With LAK on r2SCAN geometries, we obtain for an H atom (neighbours In at 2.12 Å (which has 6 O); nearest O at 1.87 and 2.76 Å) with the most spin in its sphere at interstitial H (charge 0; as H on metal; nearest metals In at 2.1 Å, Ga at 2.7 Å, In at 2.8 Å, In at 3.2 Å and Ga at 3.2 Å) in amorphous oxide of In and Ga in the atomic ratio 2:1 (remark: a learned potential made the glass; the structure isn't a minimum in HSE06; this form is never the stable one in HSE06) a Fermi contact term of the ¹H hyperfine interaction of 994 MHz, a principal value of A(¹H) with the smallest magnitude of 988 MHz, a ¹H hyperfine interaction along the principal axis of second-strongest coupling of 993 MHz and a largest-magnitude principal value of the ¹H hyperfine tensor of 999 MHz.
Calculations on cubic Laves phase HfZn2 with r2SCAN+rVV10//rev-vdW-DF2 (remark: only collinear orders in a small cell were searched) yield a net magnetic moment per f.u. of 1.04 μB and a max. atomic moment of 0.88 μB.